B3LYP-D4/C-PCM predicts that the fourth intermediate in the aqueous oxidation of the Ge-Si bond of GeH(OH)2-SiH3 (a cluster model of SiGe) by H2O2 with HF (3 further explicit waters, etchant at 1 mol/L, its parts already together, multistep oxidation; at this point: with the bond broken and nothing in its place) has a d(Ge–Si) for the bond to the leaving group of 5.396 Å. B3LYP-D4/C-PCM predicts that the intermediate formed during Ge–Si scission of GeH(SiH₃)₂-SiH₃ (SiGe model cluster) by NH₂O⁻ in water (3 further explicit waters, etchant at 1 mol/L, direct path with no adduct; at this point: with the bond broken and a new group on the center) has a d(Ge–Si) for the bond to the leaving group of 4.285 Å, a new-bond length d(Ge–O) of 1.870 Å and an entering group–reaction centre–leaving group bond angle of 95 degrees. B3LYP-D4/C-PCM predicts that the aqueous-phase intermediate of the oxidation of GeH₂(OH)-SiH₃, a SiGe cluster model, at its Ge-Si bond by H₂SO₅ (3 further explicit waters, etchant at 1 mol/L, its parts already together, multistep oxidation; at this point: with the bond whole) has a d(Ge–Si) for the bond to the leaving group of 2.385 Å. B3LYP-D4/C-PCM gives the first transition state in the aqueous oxidation of the Ge-Si bond of GeH3-SiH3 (a cluster model of SiGe) by H2O2 with NH3 (3 further explicit waters, etchant at 1 mol/L, its parts already together, multistep oxidation; at this point: Si-O forms) a d(Ge–Si) for the bond to the leaving group of 2.393 Å and an absolute value of the imaginary frequency of 78 1/cm.